DFT results

GaN (P63/mmc, No. 194) by LDA -> enthalpy of formation -0.35 eV per atom [experiment: GaN (P63mc): formation enthalpy = -0.817 eV/atom (N2 equilibrium pressure)]
SnSi3C2Ge2 (Pmm2) by LDA (remark: doubtful: it includes the strain energy of another functional's geometry) -> enthalpy of formation 0.38 eV per atom
Pb2NbSnO6 (P4/mmm, No. 123) by PBE (remark: doubtful: it includes the strain energy of another functional's geometry) -> enthalpy of formation -1.64 eV per atom
orthorhombic SiS2 (Ibam) by PBE (remark: doubtful: it includes the strain energy of another functional's geometry) -> enthalpy of formation -0.65 eV per atom [experiment: formation enthalpy = -250.6 kJ/mol (298 K)]